Q: What does r2SCAN with HSE06 band edges give for a Bi(i) center in monoclinic RbBiCr4O14 (#14) (host decomposition products as atomic reservoirs) (remark: further charges may be stable)?
A: The formation energy with the Fermi level at midgap is 2.58 eV.

Task: estimate the r2SCAN result for a random alloy of LuInSi2O7 (C2/m).
Answer: atomic volume 12.3 A^3/atom

Task: estimate the HSE06 result for the (10-10) face of rhombohedral CoSc7Cl12 (#148) (outermost layer Cl, subsurface Cl, half a layer of Sc2Cl2, ScCl, Cl, ScCl and CoSc, from the bulk band edges).
Answer: CBM depth below vacuum 3.60 eV

Q: What does r2SCAN give for fluorine diffusing interstitially in zircon-type hafnium(IV) silicate (#141) (q = +1)?
A: The migration barrier along [1 0 0] is 1.71 eV and the upper-bound migration barrier for 3D percolation is 1.85 eV.